First-principles data

Formula; Space group; Case; Functional; Remark; Net moment [μB per atom]
C6CrSi4Zr; Pmm2, No. 25; uniaxially strained by -1% along [001]; r2SCAN; -; 0.16
EuMgBi2; I4/mmm; -; PBEsol+SOC; -; 1.71
CNaO5Pu; P63/mmc, No. 194; +3.6% biaxial strain in (11-20), no Poisson relaxation; LDA+U; -; 0.38
ScU3Cu8Si8; I4mm; +4.5% biaxial strain in the (001) plane; r2SCAN; -; 0.37
Fe2PdPtTe8; C2/m, No. 12; biaxially strained by +2% in the (001) plane; PBEsol+SOC; -; 0.14
beta-Mn2O7V2; -; -; HSE06; -; 0.91
Ag5NiRh4; P3m1, No. 156; -; PBEsol; doubtful; 0.13
CaFeSi2; Cmcm, No. 63; lattice parameters set to CaFeGe2 values; r2SCAN; -; 0.00
AlCl6Ni; C2/m, No. 12; -; HSEsol; -; 0.12
Al2CLa2Mn2; C2/m, No. 12; -; PBEsol; -; 0.42
MnCo2Ga3; P4/mmm; at 4 GPa; rSCAN; -; 0.41
MoS2Se2V; R3m, No. 160; biaxially strained by -0.8% in the (0001) plane; rev-vdW-DF2; -; 0.13
Pt2MoS6; C2/m; -; r2SCAN+rVV10; -; 0.22
Cr2Se2Te2Ti; Cm, No. 8; uniaxially strained by -1% along [100]; r2SCAN; -; 1.12
MnS; Fm-3m, No. 225; -; HSE06; not the ground state; 2.50
Fe7AlN2; P4/mmm; on the lattice of Fe7InN2; HSE06; -; 1.76